Calculated properties

| Compound | Symmetry | Theory | Remark | Result |
|---|---|---|---|---|
| rhombohedral BaNi2Fe8O13(TeO3)2 | #146 | r²SCAN+U+rVV10 | - | largest atomic moment 3.94 μB; magnetisation 0.00 T; lead of parallel spins over the best other order -212 meV per magnetic atom |
| monoclinic GeMoO4 | #13 | r²SCAN | - | largest atomic moment 0.38 μB; magnetisation 0.00 T; lead of parallel spins over the best other order -2 meV per magnetic atom |
| monoclinic Bi2CrSbS6 | #11 | r²SCAN+rVV10 | the magnetic order is undecided | largest atomic moment 2.80 μB; magnetisation 0.15 T; lead of parallel spins over the best other order 0.0 meV per magnetic atom |
| tetragonal NiSc2O4 | #91 | r²SCAN+U | - | largest atomic moment 1.66 μB; lead of parallel spins over the best other order -2 meV per magnetic atom |
| orthorhombic RbCeHgO3 | #44 | r²SCAN | the magnetic order is undecided | largest atomic moment 0.09 μB; magnetisation 0.00 T; size of the spin polarisation at Fermi level 1 % |
| monoclinic FeSc2RuTe6 | #7 | r²SCAN+rVV10 | - | largest atomic moment 3.16 μB; magnetisation 0.00 T; size of the spin polarisation at Fermi level 0.00 %; lead of parallel spins over the best other order -6 meV per magnetic atom |
| tetragonal LuMnCoSi2 | #129 | GGA-PBEsol | - | largest atomic moment 1.71 μB; magnetisation 0.00 T; size of the spin polarisation at Fermi level 0.00 %; lead of parallel spins over the best other order -4 meV per magnetic atom |
| monoclinic FeCoAl3 | #10 | r²SCAN | the magnetic order is undecided | largest atomic moment 1.80 μB; magnetisation 0.40 T; size of the spin polarisation at Fermi level 14 %; lead of parallel spins over the best other order 0.0 meV per magnetic atom |
| HfFeZn2 | Pnma | r²SCAN | the magnetic order is undecided | largest atomic moment 2.49 μB; magnetisation 0.00 T; size of the spin polarisation at Fermi level 0.00 %; lead of parallel spins over the best other order -2 meV per magnetic atom |
| cubic V2Mn6Ru16CuAl6Si | #225 | r²SCAN | - | largest atomic moment 2.96 μB; magnetisation 0.00 T; size of the spin polarisation at Fermi level 0.00 %; lead of parallel spins over the best other order -79 meV per magnetic atom |
| hexagonal chromium titanium aluminium carbide (TiCr2AlC2) | #194 | r²SCAN | - | largest atomic moment 1.56 μB; magnetisation 0.00 T; size of the spin polarisation at Fermi level 0.00 %; lead of parallel spins over the best other order -38 meV per magnetic atom |
| Lu2Co15Ru2 | Cm | r²SCAN | - | largest atomic moment 1.99 μB; magnetisation 1.35 T; size of the spin polarisation at Fermi level 55 %; lead of parallel spins over the best other order 62 meV per magnetic atom |